Calculated properties

Crystal; Space group; Case; Functional; Remark; Result
Ti2CN; R-3m; +3% [1-100] uniaxial strain; GFN1-xTB (tight binding); -; "energy difference ΔE with respect to the unstrained lattice 8.493 meV per atom; uniaxial stress σ (positive in tension) 8.885 GPa"
ordered Ge0.625Si0.375; Pmm2; -1.5% [100] uniaxial strain; GFN1-xTB (tight binding); -; "energy difference ΔE with respect to the unstrained lattice 1.725 meV per atom; uniaxial stress σ (positive in tension) -1.601 GPa"
ordered WS1.5Se0.5; -; isolated sheet, uniaxial strain εxx = -1.5%, x ∥ shortest lattice vector; Stillinger-Weber (force field); -; "energy difference ΔE with respect to the unstrained lattice 2.545 meV per atom; uniaxial stress (tension positive) -1.884 N/m"
wurtzite CuI; P63mc; +3% [0001] uniaxial strain; LDA; -; "energy difference ΔE with respect to the unstrained lattice 4.904 meV per atom; uniaxial stress σ (positive in tension) 2.070 GPa"
SnSi2O6; C222; uniaxial ε_[010] = +2.4%, ε⊥ = 0; rigid-ion Morse (force field); -; "energy difference ΔE with respect to the unstrained lattice 4.201 meV per atom; uniaxial stress σ (positive in tension) 3.364 GPa"
Ga2AlAs3; Imm2; +0.8% biaxial strain in the (001) plane; GFN1-xTB (tight binding); -; "energy difference ΔE with respect to the unstrained lattice 0.750 meV per atom; mean in-plane stress σ∥ (positive = tensile) 0.631 GPa"
WMoIrAg; Pmm2; -0.8% [100] uniaxial strain; PET-OMat-S (machine-learned potential); -; "energy difference ΔE with respect to the unstrained lattice 1.019 meV per atom; uniaxial stress σ (positive in tension) -2.687 GPa"
LiZnN; F-43m; -0.8% biaxial strain in the (110) plane; PBE+D3; -; "energy difference ΔE with respect to the unstrained lattice 1.440 meV per atom; mean in-plane stress σ∥ (positive = tensile) -2.798 GPa"
TaTi3Si4; Pmmm; (100) biaxial strain, ε = +1.2%; MACE-MPA-0 (machine-learned potential); -; "energy difference ΔE with respect to the unstrained lattice 2.328 meV per atom; mean in-plane stress σ∥ (positive = tensile) 2.105 GPa"
ordered CaMg0.5Zn1.5O3; R3; (0001) biaxial strain, ε = -3%; SevenNet-0 (machine-learned potential); -; "energy difference ΔE with respect to the unstrained lattice 11.11 meV per atom; mean in-plane stress σ∥ (positive = tensile) -4.393 GPa"
ordered Ge0.1Si0.9; Cm; +2% [010] uniaxial strain; Tersoff (force field); -; "energy difference ΔE with respect to the unstrained lattice 3.577 meV per atom; uniaxial stress σ (positive in tension) 2.825 GPa"
Li8SiO6; P63cm; shear strain of +4.5% between the [11-20] and [1-100] directions; PBEsol; -; "energy difference ΔE with respect to the unstrained lattice 3.097 meV per atom; shear stress 2.481 GPa"
NbW3C2N2; Pmm2; (001) biaxial strain, ε = +1%; r2SCAN; doubtful; energy difference ΔE with respect to the unstrained lattice 5.444 meV per atom
ordered Ga0.75Al0.25P; Amm2; (001) biaxial strain, ε = -0.75%; PBEsol; -; "energy difference ΔE with respect to the unstrained lattice 1.079 meV per atom; mean in-plane stress σ∥ (positive = tensile) -1.056 GPa"
Sn2Si4CGe5; P1; shear strain of +1.5% between the [001] and [010] directions; PBE; doubtful: it relaxed to a cell whose proportions differ from the given one's by over 8%; "energy difference ΔE with respect to the unstrained lattice 0.721 meV per atom; shear stress 0.716 GPa"
ordered Sn0.125Si0.375Ge0.5; P-43m; (001) biaxial strain, ε = +2%; GFN1-xTB (tight binding); -; "energy difference ΔE with respect to the unstrained lattice 5.958 meV per atom; mean in-plane stress σ∥ (positive = tensile) 1.946 GPa"
ordered W0.6Mo0.4; C2/m; +2% (010) biaxial strain, out-of-plane dimension fixed; PET-OMAD-S (machine-learned potential); -; "energy difference ΔE with respect to the unstrained lattice 23.66 meV per atom; mean in-plane stress σ∥ (positive = tensile) 11.60 GPa"
WMoS2Te2; P-6m2; -1.5% uniaxial strain along [1-100]; LDA; -; "energy difference ΔE with respect to the unstrained lattice 2.967 meV per atom; uniaxial stress σ (positive in tension) -3.002 GPa"
ordered MoSSe0.5Te0.5; P3m1; (0001) biaxial strain, ε = +1.2%; PBE+D3(BJ); -; "energy difference ΔE with respect to the unstrained lattice 3.765 meV per atom; mean in-plane stress σ∥ (positive = tensile) 2.716 GPa"
TiMn5Sn2; Amm2; +3% (100) biaxial strain, out-of-plane dimension fixed; PET-OMat-S (machine-learned potential); -; "energy difference ΔE with respect to the unstrained lattice 11.83 meV per atom; mean in-plane stress σ∥ (positive = tensile) 3.896 GPa"
MgLa2O4; I4/mmm; +1.6% (001) biaxial strain, out-of-plane dimension fixed; r2SCAN; -; "energy difference ΔE with respect to the unstrained lattice 6.259 meV per atom; mean in-plane stress σ∥ (positive = tensile) 4.783 GPa"
NbReS4; -; isolated sheet, +4.8% in-plane biaxial strain; PBEsol; -; "energy difference ΔE with respect to the unstrained lattice 62.57 meV per atom; avg. in-plane σ2D (tension > 0) 6.709 N/m; hole eff. mass (directional harmonic avg.) 1.174 m₀"
ordered Ba0.5Sr0.5TiO3; I4mm; (001) biaxial strain, ε = -2.4%; rigid-ion Morse (force field); doubtful; "energy difference ΔE with respect to the unstrained lattice 11.13 meV per atom; mean in-plane stress σ∥ (positive = tensile) -6.212 GPa"
HfCoIr2Si4; Pm; -1.5% biaxial strain in the (001) plane; PET-MAD-S 1.6 (machine-learned potential); -; "energy difference ΔE with respect to the unstrained lattice 6.481 meV per atom; mean in-plane stress σ∥ (positive = tensile) -4.904 GPa"
GaSc3O6; R3; (0001) biaxial strain, ε = -0.5%; r2SCAN; -; "energy difference ΔE with respect to the unstrained lattice 0.764 meV per atom; mean in-plane stress σ∥ (positive = tensile) -1.964 GPa"
ordered Cd0.5Hg0.5Te; R3m; -1% [1-100] uniaxial strain; PET-OMat-S (machine-learned potential); -; "energy difference ΔE with respect to the unstrained lattice 0.429 meV per atom; uniaxial stress σ (positive in tension) -0.374 GPa"
ordered W0.5Mo0.5; Cmmm; (100) biaxial strain, ε = +1.6%; EAM (force field); -; "energy difference ΔE with respect to the unstrained lattice 13.41 meV per atom; mean in-plane stress σ∥ (positive = tensile) 8.315 GPa"
Cd2Hg2ZnTe5; R3m; +1.5% biaxial strain in the (0001) plane; MACE-MPA-0 (machine-learned potential); -; "energy difference ΔE with respect to the unstrained lattice 3.338 meV per atom; mean in-plane stress σ∥ (positive = tensile) 0.989 GPa"
ε-TaN; P-62m; (10-10) biaxial strain, ε = -1.5%; PET-OMat-S (machine-learned potential); -; "energy difference ΔE with respect to the unstrained lattice 10.03 meV per atom; mean in-plane stress σ∥ (positive = tensile) -9.373 GPa"
CdI2-type MgI2; -; (0001) biaxial strain, ε = +1.6%; rVV10; -; "energy difference ΔE with respect to the unstrained lattice 2.994 meV per atom; mean in-plane stress σ∥ (positive = tensile) 0.843 GPa"
Sb2S3; -; isolated sheet, -0.5% in-plane biaxial strain; PBEsol+D3; -; "energy difference ΔE with respect to the unstrained lattice 0.399 meV per atom; avg. in-plane σ2D (tension > 0) -0.516 N/m"
ordered Sn0.3Ge0.4Si0.3; Cm; (11-20) biaxial strain, ε = +3%; PET-MAD-S 1.6 (machine-learned potential); -; "energy difference ΔE with respect to the unstrained lattice 17.21 meV per atom; mean in-plane stress σ∥ (positive = tensile) 3.477 GPa"